At the r²SCAN level, GaAl6P4As3 [R3m] ((11-20)-plane biaxial strain: +2%, cell clamped out of plane) shows a lowest zone-center optical phonon frequency (negative if imaginary) of 47.59 cm⁻¹.
According to r²SCAN, MoW3 intermetallic [Immm] has a lowest zone-center optical phonon frequency (negative if imaginary) of 129.3 cm⁻¹.
According to PBEsol, TiSi2-type RuAl2 (uniaxially strained by -1.5% along [010]) has a lowest zone-center optical phonon frequency (negative if imaginary) of 131.2 cm⁻¹.
At the PBEsol level, TeO3 [R-3c] (+3% uniaxial strain along [0001]) shows a lowest zone-center optical phonon frequency (negative if imaginary) of 189.9 cm⁻¹, a directionally averaged lattice thermal conductivity κ_L at 300 K of 46.40 W m⁻¹ K⁻¹, a phonon thermal conductivity perpendicular to the c-axis at 300 K of 38.87 W m⁻¹ K⁻¹, a κ_L,c(300 K) of 61.48 W m⁻¹ K⁻¹ and a mean phonon thermal conductivity κ_ph at 300 K, excluding phonon-isotope scattering of 47.99 W m⁻¹ K⁻¹.
At the r²SCAN level, Rh2CdCu3 intermetallic [Cmmm] shows a lowest zone-center optical phonon frequency (negative if imaginary) of 108.1 cm⁻¹.
At the HSE06 level, anti-rutile dititanium nitride (-1% equibiaxial strain in (110)) shows a lowest zone-center optical phonon frequency (negative if imaginary) of 65.87 cm⁻¹.
According to SevenNet-l3i5 (machine-learned potential), barium scandium oxide (Ba2Sc2O5) [C2/m] has a lowest zone-center optical phonon frequency (negative if imaginary) of 78.56 cm⁻¹.
According to PBEsol, barium rhodium tin germanide (BaRhSnGe2) [I4mm] has a lowest zone-center optical phonon frequency (negative if imaginary) of 82.85 cm⁻¹, an ab-plane electron-phonon resistivity at 300 K of 23.87 μΩ·cm, a phonon-limited electrical resistivity ρ_c at 300 K of 20.46 μΩ·cm, an electron-phonon coupling parameter of 0.328 and a mean free path l_e of conduction electrons at 300 K of 10.19 nm.
At the LDA level, SnGe2Si5 [Pmm2] (-3.6% biaxial strain in the (100) plane) shows a lowest zone-center optical phonon frequency (negative if imaginary) of 64.10 cm⁻¹.
At the optB88-vdW level, half-Heusler HfPtGe (uniaxially strained by +3.6% along [001]) shows a lowest zone-center optical phonon frequency (negative if imaginary) of 160.6 cm⁻¹.
According to MACE-MPA-0 (machine-learned potential), zinc scandium indium nitride (ZnSc2InN) [P4/mmm] has a lowest zone-center optical phonon frequency (negative if imaginary) of 53.55 cm⁻¹.
According to optPBE-vdW, L10 NiFe has a lowest zone-center optical phonon frequency (negative if imaginary) of 194.7 cm⁻¹.
At the PET-OMat-S (machine-learned potential) level, titanium gold arsenide (Ti6AuAs2) [P-62m] shows a lowest zone-center optical phonon frequency (negative if imaginary) of 82.63 cm⁻¹.
According to HSE06, MgAg2SiSe4 [Pmn21] has a lowest zone-center optical phonon frequency (negative if imaginary) of 28.77 cm⁻¹.
According to PET-OMAD-S (machine-learned potential), sodium lutetium oxide (Na3LuO3) [Pm-3m] has a lowest zone-center optical phonon frequency (negative if imaginary) of 132.5 cm⁻¹, a directionally averaged lattice thermal conductivity κ_L at 300 K of 8.583 W m⁻¹ K⁻¹ and a mean phonon thermal conductivity κ_ph at 300 K, excluding phonon-isotope scattering of 8.588 W m⁻¹ K⁻¹.
According to r²SCAN, Al6PAs4Sb [P3m1] has a lowest zone-center optical phonon frequency (negative if imaginary) of 42.10 cm⁻¹.
According to PBEsol, SrCuPdGa2 [I-4m2] has a lowest zone-center optical phonon frequency (negative if imaginary) of 39.36 cm⁻¹.
At the HSE06 level, Rb2CaCl2Br2 [I4/mmm] shows a lowest zone-center optical phonon frequency (negative if imaginary) of 34.06 cm⁻¹.
At the HSE06 level, calcium ruthenium phosphide (CaRu2P2) [I4/mmm] shows a lowest zone-center optical phonon frequency (negative if imaginary) of 165.4 cm⁻¹.
According to PBEsol, potassium lutetium aluminum oxide (K2LuAlO4) [P2/m] has a lowest zone-center optical phonon frequency (negative if imaginary) of 96.35 cm⁻¹, a mean high-frequency relative permittivity of 3.599 and a long-wavelength index of refraction (isotropic average) of 1.897.
According to Tersoff (force field), Ge5Si3 [Pm] (+2.4% equibiaxial strain in (001)) has a lowest zone-center optical phonon frequency (negative if imaginary) of 113.1 cm⁻¹.
At the r²SCAN level, BaPb2Br5Cl [Cm] shows a lowest zone-center optical phonon frequency (negative if imaginary) of 27.13 cm⁻¹, a mean high-frequency relative permittivity of 3.840 and a long-wavelength index of refraction (isotropic average) of 1.960.
According to SevenNet-0 (machine-learned potential), BaAuSn intermetallic [P-6m2] has a lowest zone-center optical phonon frequency (negative if imaginary) of 34.22 cm⁻¹.
At the PBEsol+D3 level, carbon dioxide (CO2) [P42/mnm] (pressurized to 4 GPa) shows a lowest zone-center optical phonon frequency (negative if imaginary) of 143.3 cm⁻¹.
According to PET-OMat-S (machine-learned potential), Fe4Al3Si [P4/mmm] has a lowest zone-center optical phonon frequency (negative if imaginary) of 128.5 cm⁻¹.
At the r²SCAN level, barium magnesium oxide (BaMg2O3) [Immm] shows a lowest zone-center optical phonon frequency (negative if imaginary) of 112.1 cm⁻¹, a directionally averaged lattice thermal conductivity κ_L at 300 K of 10.37 W m⁻¹ K⁻¹ and a mean phonon thermal conductivity κ_ph at 300 K, excluding phonon-isotope scattering of 10.59 W m⁻¹ K⁻¹.
According to PET-OMAD-S (machine-learned potential), MgY4Zn2Al [R-3m] has a lowest zone-center optical phonon frequency (negative if imaginary) of 76.11 cm⁻¹.
According to PET-OMat-S (machine-learned potential), BaLaSi2Ge2 [P-3m1] has a lowest zone-center optical phonon frequency (negative if imaginary) of 73.25 cm⁻¹.
At the PET-MAD-S 1.6 (machine-learned potential) level, VGe2 [I4/mmm] (+3.6% shear strain between [001] and [110]) shows a lowest zone-center optical phonon frequency (negative if imaginary) of 172.9 cm⁻¹.
According to PET-MAD-S 1.6 (machine-learned potential), RaNaSF [P4/nmm] has a lowest zone-center optical phonon frequency (negative if imaginary) of 39.95 cm⁻¹.
At the HSE06 level, Ca2Zn2GeSn [P-6m2] shows a lowest zone-center optical phonon frequency (negative if imaginary) of 11.34 cm⁻¹.
At the HSE06 level, Ta3NbNi2 intermetallic [Fmm2] shows a lowest zone-center optical phonon frequency (negative if imaginary) of 55.40 cm⁻¹.